## WSi2 in I4/mmm, 0.2 at.% excess W
RPBE + transition-state theory with r2SCAN vibrations results
remark: the same calculation in r2SCAN missed its lab check on diffusion in compounds; a lower path may exist; may not be converged with the cell's size
activation energy for net-transport (non-tracer) diffusion of whole formula units along the c axis at 300 °C: 3.11 eV
log10 of the mass-transport (not tracer) diffusion coefficient of whole formula units in cm²/s at 100 °C along the c axis: -45.3
log10 of the mass-transport (not tracer) diffusion coefficient of whole formula units in cm²/s at 300 °C along the c axis: -30.7
log10 of the mass-transport (not tracer) diffusion coefficient of whole formula units in cm²/s at 400 °C along the c axis: -26.6

## SiH2(NHtBu)2 adsorbed on hydroxylated wurtzite ZnO(0001), with 5.6 bridging OH per nm², intact molecule, surface coverage 0.69 nm^-2
RPBE-D3//r2SCAN+rVV10 results
remark: not checked against measurements; the slab has an unscreened polarization field; a bond of the surface opens
energy of adsorption, negative when adsorption is favorable: -2.46 eV

## protonolysis reaction TaI₅(g) + CH₃SH(g) → Ta(CH₃S)I₄(g) + HI(g)
PBE0-D3(BJ)//ωB97X-D3(BJ) results
remark: the same calculation in ωB97M-V missed its lab check on activation energies; the saddle lies below the separated products
activation enthalpy at 298 K relative to the separated reactants on the singlet surface: 4.6 kJ mol⁻¹

## rutile TiO₂, Pt at the Ti position (Pt_Ti), total magnetic moment 0 μB for q = 0 and 1 μB for q = -1
HISS results
remark: depends on the cell's size; the host also self-traps holes; such values missed their lab check
emission bandwidth at 0 K for hole capture by a center of charge -1: 0.71 eV